DFT results

When a freestanding 3.96-nm-thick (0001)-oriented thin film of hexagonal cobalt (Co) (P6$_{3}$/mmc) (20-layer slab at 300 K, current in the [11$\bar{2}$0] direction) is calculated with RPBE on rescaled PBEsol geometries (remark: not checked against measurements), the ballistic conductance per width is 55.4 G₀/nm, the ballistic conductance per cross-sectional area is 1.06 ×10¹⁵ S/m², the ratio to the bulk's ballistic conductance per area is 0.992, the ratio to the bulk's conductivity (at the same constant relaxation time) is 1.00 and the share of the ballistic conductance in the majority spin channel is 46 %.